Calculated properties

| formula | case | method | remark | result |
|---|---|---|---|---|
| shorted metal-ferroelectric-metal structure of Pca2_1 Hf0.5Zr0.5O2(001) with Ti-terminated TiN(111) as top and bottom electrodes | 8 cation planes thick, ordered alloy, rock-salt TiN strained to fit the film, abrupt single-domain model, polarization counted from cubic fluorite, polarized from bottom to top, with one O vacancy between cation planes 2 and 3 from the bottom, on a site that is fourfold in the bulk, one per 79 Å², neutral cell, planes counted from the interface that the polarization points away from | r2SCAN+rVV10 | not checked against measurements; the film became distorted at an interface | layer-averaged cation Bader charge (cation layer 1) 2.19 e; layer-averaged cation Bader charge (cation layer 2) 2.54 e; layer-averaged cation Bader charge (cation layer 3) 2.58 e; layer-averaged cation Bader charge (cation layer 4) 2.67 e; layer-averaged cation Bader charge (cation layer 5) 2.67 e; layer-averaged cation Bader charge (cation layer 6) 2.63 e |
| a shorted capacitor of polar (Pca21) Hf0.5Zr0.5O2 (001) between TaC(001) electrodes | 8 cation planes thick, ordered alloy, rock-salt TaC strained to fit the film, abrupt single-domain model, polarization counted from cubic fluorite, planes counted from the interface that the polarization points away from | r2SCAN+rVV10 | not checked against measurements; the electrode is strained by up to 5.3% | layer-averaged cation Bader charge (cation layer 1) 2.58 e; layer-averaged cation Bader charge (cation layer 2) 2.67 e; layer-averaged cation Bader charge (cation layer 3) 2.68 e; layer-averaged cation Bader charge (cation layer 4) 2.67 e; layer-averaged cation Bader charge (cation layer 5) 2.67 e; layer-averaged cation Bader charge (cation layer 6) 2.67 e |
| a shorted capacitor of polar (Pca21) Hf0.5Zr0.5O2 (111) between Pt(111) electrodes | 6 cation planes thick, ordered alloy, fcc Pt strained to fit the film, abrupt single-domain model, polarization counted from cubic fluorite, with Al in place of all the outermost cations and 1/2 O removed for each outermost cation at its top interface, polarized toward the top interface, planes counted from the interface that the polarization points away from | r2SCAN+rVV10 | not checked against measurements; an electrode reconstructed | layer-averaged cation Bader charge (cation layer 1) 2.63 e; layer-averaged cation Bader charge (cation layer 2) 2.67 e; layer-averaged cation Bader charge (cation layer 3) 2.67 e; layer-averaged cation Bader charge (cation layer 4) 2.67 e; layer-averaged cation Bader charge (cation layer 5) 2.67 e; layer-averaged cation Bader charge (cation layer 6) 2.44 e |
| shorted metal-ferroelectric-metal structure of Pca2_1 HfO2(001) with O-terminated RuO2(100) as top and bottom electrodes | 8 cation planes thick, rutile RuO2 strained to fit the film, abrupt single-domain model, polarization counted from cubic fluorite, polarized from bottom to top, with one O moved from the film's outermost layer into the electrode at the top interface, one per 79 Å², neutral cell, planes counted from the interface that the polarization points away from | r2SCAN+rVV10 | not checked against measurements; an electrode reconstructed | layer-averaged cation Bader charge (cation layer 1) 2.64 e; layer-averaged cation Bader charge (cation layer 2) 2.66 e; layer-averaged cation Bader charge (cation layer 3) 2.66 e; layer-averaged cation Bader charge (cation layer 4) 2.66 e; layer-averaged cation Bader charge (cation layer 5) 2.66 e; layer-averaged cation Bader charge (cation layer 6) 2.65 e |
| tetragonal-phase (P4mm) KNbO3(001) with NbO2-terminated SrNbO3(001) top and bottom contacts shorted together | 17 cation planes thick, ending in KO, cubic perovskite SrNbO3 strained to fit the film, started as one domain, polarity named as it started, planes counted from the interface that the polarization points away from | r2SCAN+rVV10 | not checked against measurements; the film split into two opposed domains, so its polarization and field are only means | layer-averaged cation Bader charge (cation layer 1) 0.83 e; layer-averaged cation Bader charge (cation layer 2) 2.80 e; layer-averaged cation Bader charge (cation layer 3) 0.83 e; layer-averaged cation Bader charge (cation layer 4) 2.83 e; layer-averaged cation Bader charge (cation layer 5) 0.83 e; layer-averaged cation Bader charge (cation layer 6) 2.83 e |
| t-phase (P42/nmc) HfO2(100) capacitor with shorted top and bottom Pt(110) electrodes | 8 cation planes thick, clamped to the polar phase's lattice, pseudocubic indices, fourfold axis in the plane along the polar phase's long axis, fcc Pt strained to fit the film, abrupt single-domain model, planes counted from an interface, mean of both sides | r2SCAN+rVV10 | not checked against measurements; the electrode is strained by up to 6.2%; the film didn't stay uniform, so its phase and any polarization are only the starting ones; an electrode reconstructed | layer-averaged cation Bader charge (cation layer 1) 2.54 e; layer-averaged cation Bader charge (cation layer 2) 2.65 e; layer-averaged cation Bader charge (cation layer 3) 2.65 e; layer-averaged cation Bader charge (cation layer 4) 2.65 e |
| (111)-oriented polar orthorhombic HfO2 (space group Pca2_1) between short-circuited (0001)-oriented ruthenium electrodes | 6 cation planes thick, hcp Ru strained to fit the film, abrupt single-domain model, polarization counted from cubic fluorite, with 1/2 H added for each outermost cation at its top interface, polarized toward the top interface, planes counted from the interface that the polarization points away from | r2SCAN+rVV10 | not checked against measurements | layer-averaged cation Bader charge (cation layer 1) 2.57 e; layer-averaged cation Bader charge (cation layer 2) 2.66 e; layer-averaged cation Bader charge (cation layer 3) 2.66 e; layer-averaged cation Bader charge (cation layer 4) 2.66 e; layer-averaged cation Bader charge (cation layer 5) 2.66 e; layer-averaged cation Bader charge (cation layer 6) 2.55 e |
| shorted Al0.86Sc0.14N thin-film capacitor (wurtzite structure, (0001) orientation) with MoN(0001) electrodes terminated by nitrogen | film of 8 cation planes, ordered alloy, rarer cation arranged in zigzag chains, MoN in the NiAs structure strained in-plane to the film, abrupt interfaces and a single domain, plane 1 at the interface P points away from | r2SCAN+rVV10 | not checked against measurements; an electrode reconstructed | layer-averaged cation Bader charge (cation layer 1) 2.32 e; layer-averaged cation Bader charge (cation layer 2) 2.32 e; layer-averaged cation Bader charge (cation layer 3) 2.32 e; layer-averaged cation Bader charge (cation layer 4) 2.32 e; layer-averaged cation Bader charge (cation layer 5) 2.32 e; layer-averaged cation Bader charge (cation layer 6) 2.32 e |
| wurtzite-phase Al0.67Sc0.33N(0001) layer between two gold (001) contacts held at the same potential | 8 cation layers, cation-ordered alloy with the minority species in zigzag chains, face-centered cubic Au strained into lattice match with the film, sharp-interface monodomain model, layers indexed from the interface at the tail of P | r2SCAN+rVV10 | not checked against measurements | layer-averaged cation Bader charge (cation layer 1) 2.24 e; layer-averaged cation Bader charge (cation layer 2) 2.24 e; layer-averaged cation Bader charge (cation layer 3) 2.24 e; layer-averaged cation Bader charge (cation layer 4) 2.24 e; layer-averaged cation Bader charge (cation layer 5) 2.24 e; layer-averaged cation Bader charge (cation layer 6) 2.24 e |
| shorted metal-ferroelectric-metal structure of Pca2_1 Hf0.5Zr0.5O2(001) with O-terminated RuO2(100) as top and bottom electrodes | 8 cation planes thick, ordered alloy, rutile RuO2 strained to fit the film, abrupt single-domain model, polarization counted from cubic fluorite, with 1/2 O removed and 1/2 F added for each outermost cation at its top interface, polarized toward the top interface, planes counted from the interface that the polarization points away from | r2SCAN+rVV10 | not checked against measurements; an electrode reconstructed | layer-averaged cation Bader charge (cation layer 1) 2.66 e; layer-averaged cation Bader charge (cation layer 2) 2.67 e; layer-averaged cation Bader charge (cation layer 3) 2.67 e; layer-averaged cation Bader charge (cation layer 4) 2.67 e; layer-averaged cation Bader charge (cation layer 5) 2.67 e; layer-averaged cation Bader charge (cation layer 6) 2.67 e |
| capacitor at V = 0 (film: wurtzite Zn0.67Mg0.33O (0001), both electrodes: RhAl (001) with Rh termination) | film of 8 cation planes, ordered alloy, rarer cation arranged in zigzag chains, RhAl in the CsCl structure strained in-plane to the film, abrupt interfaces and a single domain, plane 1 at the interface P points away from | r2SCAN+rVV10 | not checked against measurements; the electrode is strained by up to 5.8% | layer-averaged cation Bader charge (cation layer 1) 1.41 e; layer-averaged cation Bader charge (cation layer 2) 1.41 e; layer-averaged cation Bader charge (cation layer 3) 1.41 e; layer-averaged cation Bader charge (cation layer 4) 1.41 e; layer-averaged cation Bader charge (cation layer 5) 1.41 e; layer-averaged cation Bader charge (cation layer 6) 1.41 e |
| capacitor at V = 0 (film: wurtzite Zn0.67Mg0.33O (0001), both electrodes: VN (111) with N termination) | thickness 8 cation layers, zigzag-chain ordering of the minority cation, B1-VN strained to the film's in-plane lattice, single domain, abrupt interfaces, P pointing from the first layer to the last | r2SCAN+rVV10 | not checked against measurements; an electrode reconstructed | layer-averaged cation Bader charge (cation layer 1) 1.41 e; layer-averaged cation Bader charge (cation layer 2) 1.41 e; layer-averaged cation Bader charge (cation layer 3) 1.41 e; layer-averaged cation Bader charge (cation layer 4) 1.41 e; layer-averaged cation Bader charge (cation layer 5) 1.41 e; layer-averaged cation Bader charge (cation layer 6) 1.41 e |
| FE Hf0.5Zr0.5O2(111) (Pca2_1) between (111)-oriented iridium plates with no voltage across them | 6 cation planes thick, ordered alloy, fcc Ir strained to fit the film, abrupt single-domain model, polarization counted from cubic fluorite, polarized from bottom to top, with one O vacancy in the outermost layer at the top interface, one per 45 Å², neutral cell, planes counted from the interface that the polarization points away from | r2SCAN+rVV10 | not checked against measurements | layer-averaged cation Bader charge (cation layer 1) 2.60 e; layer-averaged cation Bader charge (cation layer 2) 2.67 e; layer-averaged cation Bader charge (cation layer 3) 2.67 e; layer-averaged cation Bader charge (cation layer 4) 2.67 e; layer-averaged cation Bader charge (cation layer 5) 2.67 e; layer-averaged cation Bader charge (cation layer 6) 2.47 e |
| short-circuited capacitor of wurtzite Al0.67Sc0.33N (0001) between a Pt(111) bottom electrode and an Au(111) top electrode | 8 cation planes thick, ordered alloy with zigzag chains of the rarer cation, fcc Pt and fcc Au strained to fit the film, abrupt single-domain model, polarized away from the top interface, planes counted from the interface that the polarization points away from | r2SCAN+rVV10 | not checked against measurements | layer-averaged cation Bader charge (cation layer 1) 2.24 e; layer-averaged cation Bader charge (cation layer 2) 2.24 e; layer-averaged cation Bader charge (cation layer 3) 2.24 e; layer-averaged cation Bader charge (cation layer 4) 2.24 e; layer-averaged cation Bader charge (cation layer 5) 2.24 e; layer-averaged cation Bader charge (cation layer 6) 2.24 e |
| wurtzite-phase Al0.67Sc0.33N(0001) layer between two nickel (111) contacts held at the same potential | 8 cation layers, cation-ordered alloy with the minority species in zigzag chains, face-centered cubic Ni strained into lattice match with the film, sharp-interface monodomain model, layers indexed from the interface at the tail of P | r2SCAN+rVV10 | not checked against measurements | layer-averaged cation Bader charge (cation layer 1) 2.20 e; layer-averaged cation Bader charge (cation layer 2) 2.23 e; layer-averaged cation Bader charge (cation layer 3) 2.23 e; layer-averaged cation Bader charge (cation layer 4) 2.23 e; layer-averaged cation Bader charge (cation layer 5) 2.23 e; layer-averaged cation Bader charge (cation layer 6) 2.23 e |
| MFM capacitor of tetragonal (P4mm) PbZr0.5Ti0.5O3 (001) with its Rh-terminated RhAl(001) top and bottom electrodes shorted | 16 cation planes thick, ending in (Zr,Ti)O2 below and PbO above, ordered alloy, CsCl-type RhAl strained to fit the film, abrupt single-domain model, polarized away from the top interface, planes counted from the interface that the polarization points away from | r2SCAN+rVV10 | not checked against measurements; the electrode is strained by up to 5.2% | layer-averaged cation Bader charge (cation layer 1) 1.34 e; layer-averaged cation Bader charge (cation layer 2) 2.45 e; layer-averaged cation Bader charge (cation layer 3) 1.40 e; layer-averaged cation Bader charge (cation layer 4) 2.47 e; layer-averaged cation Bader charge (cation layer 5) 1.40 e; layer-averaged cation Bader charge (cation layer 6) 2.47 e |
| wurtzite-phase Zn0.67Mg0.33O(0001) layer between two copper (111) contacts held at the same potential | 8 cation layers, cation-ordered alloy with the minority species in zigzag chains, face-centered cubic Cu strained into lattice match with the film, sharp-interface monodomain model, layers indexed from the interface at the tail of P | r2SCAN+rVV10 | not checked against measurements | layer-averaged cation Bader charge (cation layer 1) 1.40 e; layer-averaged cation Bader charge (cation layer 2) 1.41 e; layer-averaged cation Bader charge (cation layer 3) 1.41 e; layer-averaged cation Bader charge (cation layer 4) 1.41 e; layer-averaged cation Bader charge (cation layer 5) 1.41 e; layer-averaged cation Bader charge (cation layer 6) 1.41 e |
| wurtzite-phase Al0.67Sc0.33N(0001) layer between two tungsten (110) contacts held at the same potential | 10 cation planes thick, ordered alloy with zigzag chains of the rarer cation, bcc W strained to fit the film, abrupt single-domain model, planes counted from the interface that the polarization points away from | r2SCAN+rVV10 | not checked against measurements | layer-averaged cation Bader charge (cation layer 1) 2.18 e; layer-averaged cation Bader charge (cation layer 2) 2.22 e; layer-averaged cation Bader charge (cation layer 3) 2.23 e; layer-averaged cation Bader charge (cation layer 4) 2.22 e; layer-averaged cation Bader charge (cation layer 5) 2.23 e; layer-averaged cation Bader charge (cation layer 6) 2.23 e |
| capacitor at V = 0 (film: wurtzite Al0.67Sc0.33N (0001), both electrodes: TiN (111) with Ti termination) | 8 cation planes thick, ordered alloy with zigzag chains of the rarer cation, rock-salt TiN strained to fit the film, single domain, with In in place of all the outermost cations at its top interface, polarized away from the top interface, planes counted from the interface that the polarization points away from | r2SCAN+rVV10 | not checked against measurements; the electrode is strained by up to 5.6%; an interface reacted | layer-averaged cation Bader charge (cation layer 1) 0.56 e; layer-averaged cation Bader charge (cation layer 2) 2.22 e; layer-averaged cation Bader charge (cation layer 3) 2.23 e; layer-averaged cation Bader charge (cation layer 4) 2.23 e; layer-averaged cation Bader charge (cation layer 5) 2.23 e; layer-averaged cation Bader charge (cation layer 6) 2.23 e |
| wurtzite-phase Al0.67Sc0.33N(0001) layer between two molybdenum (110) contacts held at the same potential | 8 cation planes thick, ordered alloy with zigzag chains of the rarer cation, bcc Mo strained to fit the film, single domain, with Y in place of all the outermost cations at its top interface, polarized toward the top interface, planes counted from the interface that the polarization points away from | r2SCAN+rVV10 | not checked against measurements; an interface reacted | layer-averaged cation Bader charge (cation layer 1) 2.18 e; layer-averaged cation Bader charge (cation layer 2) 2.23 e; layer-averaged cation Bader charge (cation layer 3) 2.23 e; layer-averaged cation Bader charge (cation layer 4) 2.22 e; layer-averaged cation Bader charge (cation layer 5) 2.22 e; layer-averaged cation Bader charge (cation layer 6) 2.22 e |